{"formula": "hexagonal Ti2PBi", "sg": "#194", "case": "neutral Bi antisite on the P site, 32-atom host supercell, chemical potentials taken from the elemental phases", "xc": "r2SCAN+D3(BJ)+SOC", "remark": "doubtful: it includes the strain energy of another functional's geometry", "ΔEf [eV]": 3.33}
{"formula": "hexagonal Ti4GeC2Bi", "sg": "#187", "case": "neutral Bi antisite on the Ti site (site 2 of 2), 32-atom host supercell, chemical potentials taken from the elemental phases", "xc": "SevenNet-0 (machine-learned potential)", "ΔEf [eV]": 4.15}
{"formula": "YIrZn", "sg": "Cmcm", "case": "neutral Zn-on-Ir antisite, 36-atom cell, from the pure elements", "xc": "OFR2", "remark": "doubtful: it includes the strain energy of another functional's geometry", "ΔEf [eV]": 0.82}
{"formula": "monoclinic In3PAs2", "sg": "#8", "case": "neutral In self-interstitial, 36-atom host supercell, chemical potentials taken from the elemental phases", "xc": "DFT-LDA", "remark": "doubtful: it includes the strain energy of another functional's geometry", "ΔEf [eV]": 1.56}
{"formula": "ordered PtS0.5Se1.5", "case": "neutral vacancy on the Se sublattice (site 2 of 6) in a sheet, 36-atom host supercell, chemical potentials taken from the elemental phases", "xc": "r2SCAN+SOC", "remark": "doubtful: it includes the strain energy of another functional's geometry", "ΔEf [eV]": 1.97}
{"formula": "MgZn2Te3", "sg": "I-4m2", "case": "neutral Te vacancy (next to 4 Zn), 30-atom cell, from the pure elements", "xc": "SevenNet-0 (machine-learned potential)", "ΔEf [eV]": 2.58}
{"formula": "orthorhombic Cd5ZnSTe5", "sg": "#25", "case": "neutral vacancy on the Te sublattice (site 2 of 5), 24-atom host supercell, chemical potentials taken from the elemental phases", "xc": "DFT (PBEsol)", "ΔEf [eV]": 2.47}
{"formula": "SrZnGa2Sn", "sg": "Imm2", "case": "neutral Ga vacancy (5-fold site), 25-atom cell, from the pure elements", "xc": "optB88-vdW", "remark": "doubtful: it includes the strain energy of another functional's geometry", "ΔEf [eV]": 0.70}
{"formula": "tetragonal Ni3AgAl4", "sg": "#123", "case": "neutral vacancy on the Ni sublattice (site 2 of 2), 32-atom host supercell, chemical potentials taken from the elemental phases", "xc": "DFT (PBEsol)", "ΔEf [eV]": 1.21}
{"formula": "hexagonal ordered Mg0.5Zn0.5O", "sg": "#186", "case": "neutral vacancy on the Mg sublattice, 32-atom host supercell, chemical potentials taken from the elemental phases", "xc": "MACE-MPA-0 (machine-learned potential)", "ΔEf [eV]": 7.03}
{"formula": "tetragonal Sr2Ir2GaSi", "sg": "#99", "case": "neutral vacancy on the Ir sublattice, 24-atom host supercell, chemical potentials taken from the elemental phases", "xc": "r2SCAN meta-GGA", "ΔEf [eV]": 1.91}
{"formula": "tetragonal WMo3Ge5Si3", "sg": "#99", "case": "neutral Si antisite on the Mo site (next to 9 Ge and 1 Si), 48-atom host supercell, chemical potentials taken from the elemental phases", "xc": "r2SCAN meta-GGA", "ΔEf [eV]": 4.76}